DFT results

Formula & Space group & Case & Method & Result \\
\hline
YCu$_2$O$_4$ & C2/c, No. 15 & - & r2SCAN & volume 10.8 A^3/atom \\
MoMn2C2 & Cmcm & (001) surface & r2SCAN & work function 4.11 eV \\
MgFe$_2$Si$_4$O$_{12}$ & P$\bar{1}$, No. 2 & - & r2SCAN+U+rVV10 & formation energy -2.69 eV/atom \\
Ti$_7$Ru$_6$Os$_3$Sb$_4$ & R3m, No. 160 & - & r2SCAN & shear modulus G 104 GPa; elastic modulus 268 GPa \\
MnFeCo$_2$ & Pmm2, No. 25 & (101) face & r2SCAN & surface energy 2.45 J m⁻² \\
Mg$_4$Co$_6$PdAs$_6$ & Im$\bar{3}$m, No. 229 & - & r2SCAN+rVV10 & net magnetic moment μ 0.05 μB per atom \\
Sn$_2$GeO$_4$ & P2$_1$, No. 4 & - & r2SCAN+rVV10 & calculated E$_g$ 2.27 eV \\
SrAgTiNbO$_6$ & R3, No. 146 & - & r2SCAN & bulk modulus K 145 GPa \\
CsCl-type RuSi & Pm$\bar{3}$m, No. 221 & - & r2SCAN & net magnetic moment μ 0.00 μB per atom \\
Ni$_8$Sn & I4/mmm, No. 139 & - & r2SCAN & bulk modulus K 196 GPa \\
FeS & Cmc2$_1$, No. 36 & start: r²SCAN & spin-polarised G0W0 from r2SCAN (with r2SCAN+U's spin-orbit coupling added) & G0W0 quasiparticle band gap including spin-orbit coupling (r2SCAN starting point) 0.92 eV; splitting between majority- and minority-spin CBMs in r²SCAN-based G0W0 with spin-orbit interaction 0.00 eV; onset of unoccupied d states measured from the conduction band bottom (G0W0+SOC, r2SCAN starting point) 0.00 eV \\
CuMoO$_3$ & P1, No. 1 & - & r2SCAN & net magnetic moment μ 0.00 μB per atom \\